First-principles data

* Cd2Tl3F7 in #139: r2SCAN shortest Cd–F distance 2.21 Å, shortest Tl–F distance 2.59 Å
* NbHg2Br5 in #107: r²SCAN+rVV10 shortest Nb–Br distance 2.39 Å, closest Hg–Hg contact distance 2.91 Å
* NH4Fe(SO4)2·2H2O in P1: r²SCAN+U+rVV10 shortest H–O distance 0.97 Å, shortest N–H distance 1.02 Å, shortest S–O distance 1.44 Å, shortest Fe–O distance 1.98 Å
* MnMg6O8 in #225: r²SCAN+U shortest Mn–O distance 1.91 Å, shortest Mg–O distance 2.09 Å
* RbCsGeSe3 in #12: r²SCAN+rVV10 shortest Ge–Se distance 2.29 Å, shortest Rb–Se distance 3.37 Å, shortest Cs–Se distance 3.59 Å
* Rb4GeO4 in #14: r2SCAN shortest Ge–O distance 1.77 Å, shortest Rb–O distance 2.70 Å
* Ga3V4Sc2N3 in #15: r2SCAN shortest V–N distance 1.99 Å, shortest Sc–N distance 2.20 Å, closest Ga–Ga contact distance 2.64 Å
* TlGaGeF6 in C2: r2SCAN shortest Ga–F distance 1.82 Å, shortest Ge–F distance 1.95 Å, shortest Tl–F distance 2.71 Å
* Sn2Pt9Fe in #123: r2SCAN shortest Fe–Pt distance 2.74 Å, closest Pt–Pt contact distance 2.74 Å, shortest Pt–Sn distance 2.81 Å
* Al4Pd5Ti in #123: r2SCAN shortest Pd–Al distance 2.59 Å, shortest Ti–Pd distance 2.82 Å
* InAu5Pd2Ca2 in #127: r2SCAN shortest Pd–Au distance 2.72 Å, shortest Ca–Pd distance 2.78 Å, shortest Au–In distance 2.93 Å
* C16H14N4O2 in #2: r²SCAN+rVV10 shortest H–O distance 1.01 Å, shortest C–H distance 1.08 Å, closest N–N contact distance 1.25 Å, shortest C–N distance 1.34 Å, shortest C–O distance 1.35 Å, closest C–C contact distance 1.38 Å
* Cs2RbMo3F12 in R-3m: r²SCAN+U shortest Mo–F distance 2.02 Å, shortest Rb–F distance 2.83 Å, shortest Cs–F distance 2.91 Å
* MgNiP in Pnma: r2SCAN shortest Ni–P distance 2.29 Å, shortest Mg–P distance 2.65 Å
* ZnNiScO4 in C2/c: r²SCAN+U shortest Ni–O distance 1.91 Å, shortest Zn–O distance 1.95 Å, shortest Sc–O distance 2.07 Å
* molybdenum oxytetrafluoride in #14: r²SCAN+rVV10 shortest Mo–O distance 1.65 Å, shortest Mo–F distance 1.83 Å
* SnIn4AgS8 in #160: r2SCAN shortest Ag–S distance 2.51 Å, shortest In–S distance 2.52 Å, shortest Sn–S distance 2.60 Å
* Sn4PtRuCa2 in #38: r2SCAN shortest Ru–Sn distance 2.73 Å, shortest Pt–Sn distance 2.77 Å, shortest Ca–Ru distance 3.02 Å, shortest Ca–Pt distance 3.05 Å
* PtBaBr5 in #15: r²SCAN+rVV10 shortest Pt–Br distance 2.46 Å, shortest Ba–Br distance 3.26 Å
* InPt3 in #194: r2SCAN closest Pt–Pt contact distance 2.80 Å, shortest Pt–In distance 2.85 Å
* CuC10O2N2H8S2 in P-1: r²SCAN+rVV10 shortest H–C distance 1.08 Å, shortest N–O distance 1.33 Å, shortest N–C distance 1.35 Å, shortest C–S distance 1.71 Å, shortest Cu–O distance 1.94 Å
* CoTlCsI4 in #11: r²SCAN+U+rVV10 shortest Co–I distance 2.60 Å, shortest Tl–I distance 3.51 Å, shortest Cs–I distance 3.71 Å
* MoW2V5 in #139: r2SCAN shortest V–Mo distance 2.63 Å, closest V–V contact distance 2.63 Å, shortest V–W distance 2.63 Å
* Al6TaZr in #123: r2SCAN closest Al–Al contact distance 2.75 Å, shortest Ta–Al distance 2.75 Å, shortest Zr–Al distance 2.75 Å